First-principles data

PBEsol+D3(BJ) predicts that KZnP(11-20) (space group P63/mmc) (8.1 Å film) has a conduction band minimum below the vacuum level of 2.10 eV.

HSEsol predicts that the (010) surface of Hg3STe2 (space group Imm2) (6.7 Å film) has a conduction band minimum below the vacuum level of 4.09 eV.

DFT (PBEsol) gives NaAgF2(100) (space group C2/m) (8.2 Å film) a conduction band minimum below the vacuum level of 3.76 eV.

r²SCAN+D3(BJ)-ATM gives a 2D form of TiSn4S5Se5 (remark: doubtful) a conduction band minimum below the vacuum level of 5.69 eV.

HSEsol gives the (010) surface of TbHO2 (space group P21/m) (3.6 Å film) a conduction band minimum below the vacuum level of 1.15 eV.

DFT (LDA) predicts that Ge5Te6(110) (space group C2/m) (11.6 Å film) has a conduction band minimum below the vacuum level of 4.53 eV.

DFT (r2SCAN) predicts that BiTaO4(010) (space group Cm) (5.9 Å film) has a conduction band minimum below the vacuum level of 2.34 eV.

DFT (r2SCAN) predicts that TlCdAsBr6(11-20) (space group P312) (10.4 Å film) has a conduction band minimum below the vacuum level of 3.51 eV.

r²SCAN+D3(BJ) gives K2IrO4(001) (space group C2/m) (5.8 Å film) a conduction band minimum below the vacuum level of 3.03 eV.

DFT (r2SCAN) gives MgCdSSe(010) (space group Cm) (10.4 Å film) a conduction band minimum below the vacuum level of 3.66 eV.

DFT (PBEsol) gives Li2TiO3(010) (space group C2/c) (12.8 Å film) a conduction band minimum below the vacuum level of 4.51 eV.

HSE06+D3 predicts that a 2D form of ordered SnS0.5Se1.5 (space group Pmn21) (2 layers) (remark: doubtful) has a conduction band minimum below the vacuum level of 5.02 eV.

DFT (PBEsol) gives Mg2MnSe3(100) (space group Imm2) (4.2 Å film) (remark: not the ground state) a conduction band minimum below the vacuum level of 4.03 eV.

HSE12s+SOC predicts that the (100) surface of In4AlP2Sb3 (space group C2) (14.6 Å film) has a conduction band minimum below the vacuum level of 3.28 eV.

hybrid DFT (HSE06) gives Li2TlAsI6(11-20) (space group R-3) (10.8 Å film) a conduction band minimum below the vacuum level of 4.01 eV.

HSE03 gives the (010) surface of Sc2Se3 (space group P21/m) (3.8 Å film) a conduction band minimum below the vacuum level of 3.97 eV.

DFT (PBEsol) predicts that InGaSSe(100) (space group Pmn21) (7.7 Å film) has a conduction band minimum below the vacuum level of 4.60 eV.

DFT (r2SCAN) predicts that the (11-20) surface of NaAcTe2 (space group R-3m) (7.1 Å film) has a conduction band minimum below the vacuum level of 2.77 eV.

r²SCAN+rVV10 predicts that Rb2Cu2ZrS4(010) (space group C2/m) (3.8 Å film) has a conduction band minimum below the vacuum level of 1.73 eV.

hybrid DFT (HSE06) gives Pb3Sn2Se2Te3(100) (space group C2/m) (19.1 Å film) a conduction band minimum below the vacuum level of 3.94 eV.

DFT (r2SCAN) predicts that a 2D form of hexagonal BN (1 layer) has a conduction band minimum below the vacuum level of 0.80 eV. Measurements on BN (cubic, F-43m) find an electron affinity of -0.3 eV.

DFT (PBEsol) gives In2O3(11-20) (space group R-3) (11.1 Å film) a conduction band minimum below the vacuum level of 5.82 eV. Experiment gives In2O3 (Ia-3) an electron affinity of 4.5 eV.

hybrid DFT (HSE06) gives stannite CuZn2InS4(100) (space group I-42m) (8.1 Å film) a conduction band minimum below the vacuum level of 3.31 eV.

DFT (r2SCAN) predicts that ZB InP(110) (18.7 Å film) has a conduction band minimum below the vacuum level of 4.09 eV. When it is measured, the electron affinity is 4.38 eV (single crystal, (110) face, photoelectric threshold minus gap).